Computed values

When As2BiCd2SbSn2 (C2, no. 5) is calculated with LDA (remark: without LO-TO splitting), the highest-frequency Γ mode without LO–TO splitting is 206 cm^-1.